First-principles data

Compound & Space group & Case & Theory & Remark & Result \\
\hline
PdTl2F6 & P-3m1 & In substituting for Tl, 1 in 6 & HSE06 & doubtful: two programs disagree under PBEsol & lattice parameter c 4.984 Å; average bond length at the dopant site (12 nearest neighbors) 3.177 Å \\
Chevrel phase CaMo6S8 & - & - & LDA & - & electronic DOS in a window of about ±0.4 eV centered on the Fermi energy 0.543 states/eV per atom \\
RbSnSe2S & P-1 & - & LDA & - & calculated widest DOS gap near the Fermi level EF 1.073 eV; calculated energy separation between the highest filled and lowest empty states 1.073 eV \\
Mg2ZrTiN4 & P2/m & C substituting for N (next to 3 Mg, 1 Ti and 2 Zr), 1 in 16 & LDA & - & calculated widest DOS gap near the Fermi level EF 0.457 eV; calculated energy separation between the highest filled and lowest empty states 0.000 eV \\
HgZn2Te3 & I-4m2 & (100)-oriented surface, d_slab = 4.4 Å & HSE06 & - & average nearest-neighbor distance 2.615 Å; z_max − z_min of the slab's atomic positions 2.748 Å; shortest interatomic distance 2.579 Å \\
Li2SnF6 & P42/mnm & (001) surface, 13.8 Å film & LDA & - & E_vac − E_VBM 8.74 eV \\
Ta2NbMo5 & I4/mmm & (100)-oriented surface, d_slab = 9.0 Å & PBEsol & - & E_vac − EF 4.60 eV \\
tin dioxide & Pnma & (001)-oriented surface, d_slab = 16.9 Å & HSE06 & - & γ_surf 0.84 J/m² \\
Mg2Cu3P & P63/mmc & (10-10)-oriented surface, d_slab = 4.3 Å & HISS & doubtful: it includes the strain energy of another functional's geometry & γ_surf 1.05 J/m² \\
LaNiGe & P63/mmc & (11-20)-oriented surface, d_slab = 8.2 Å & HISS & - & calculated bandgap energy 0.00 eV \\
AgGa7 & Fm-3m & - & SG4 & doubtful & electronic DOS in a window of about ±0.4 eV centered on the Fermi energy 0.390 states/eV per atom \\
In3GaS3Se3 & R3 & - & r²SCANh & - & calculated widest DOS gap near the Fermi level EF 0.564 eV; calculated energy separation between the highest filled and lowest empty states 0.564 eV \\
Pd5Cu7 & C2/m & - & PBEsol & - & electronic DOS in a window of about ±0.4 eV centered on the Fermi energy 0.533 states/eV per atom; modulus of rigidity (Hill average) 56.41 GPa; E_Hill 153.4 GPa; Poisson's ratio from the Hill-averaged bulk and shear moduli 0.360 \\
PtIn2 & - & film with its surfaces parallel to the (101) planes, approx. thickness 11 Å, Ga instead of the outermost In & HSE06 & - & calculated bandgap energy 0.00 eV \\
Ta3NbRu4 & P4/mmm & - & PBEsol & - & electronic DOS in a window of about ±0.4 eV centered on the Fermi energy 0.854 states/eV per atom \\
WMo2SnS8 & Pm & two-dimensional (2D) nanosheet, layer number N = 1 & mBEEF & - & E_vac − E_VBM 6.12 eV \\